First-principles data

[r2SCAN] Fe3TaTi2 (space group P4/mmm): Bader partial charge averaged over Ti sites = 1.26 e, Bader partial charge averaged over Ta sites = 0.81 e, Bader partial charge averaged over Fe sites = -1.11 e
[r2SCAN] Mn2Co2Ir2GaAl (space group P-4m2): plasma frequency ωp = 3.66 eV, RMS Fermi velocity = 4.79 ×10⁵ m/s, ρ·λ = 18.1 ×10⁻¹⁶ Ω m², min. plasma freq. = 3.48 eV, ħω_p (max) = 3.74 eV, ρλ along the most favorable axis = 17.4 ×10⁻¹⁶ Ω m²
[r2SCAN] Mo4Nb3Ti (space group Pmmm): bandwidth of hyperbolic dispersion = 0.00 eV, mean ε2 over 800–2500 nm (interband only, no Drude term) = 42
[r2SCAN] CaF6Zr (space group Cmme): Bader partial charge averaged over Ca sites = 1.74 e, Bader partial charge averaged over Zr sites = 2.90 e, Bader partial charge averaged over F sites = -0.77 e
[r2SCAN] GaNiPdZn (space group P4mm): worst-axis ρ0λ = 8.45 ×10⁻¹⁶ Ω m²
[r2SCAN] AgPO3 (space group P21/c): b-axis hole mass mh,b = 4.6 m_e, hole eff. mass (29° from bc-plane normal) = 12 m_e
[r2SCAN] BiPd2SbSc2 (space group Pm): electron mass 10° off the [10−1] direction = 0.74 m_e, electron mass transverse to that direction = 0.70 m_e
[r2SCAN] AgGa2Pd3 (space group P4/mmm): interband contribution to ε2 at 0.5 eV = 46, interband contribution to ε2 at 0.75 eV = 31, interband contribution to ε2 at 1 eV = 13, interband contribution to ε2 at 1.25 eV = 13, interband contribution to ε2 at 1.5 eV = 13, interband contribution to ε2 at 2 eV = 9.6